[HSE06] Ga2 K1 P1 S6 in P1: theoretical bandgap energy = 4.0 eV
[r²SCAN] lithium pyroarsenate in P1̄: depth of the in-gap state of the self-trapped hole = 2.75 eV, self-trapping energy E_ST of a hole = 1.022 eV
[r²SCAN] La1 Rb1 S4 Si1 in Pnma: enthalpy of formation = -1.7 eV per atom
[r2SCAN+rVV10] In1 N1 Sc2 in P6₃/mmc, without spin polarization: calculated density = 5.35 g/cm³, crystal binding energy relative to isolated atoms = 5.34 eV per atom, total density of states (TDOS) at E_F = 0.537 per eV per atom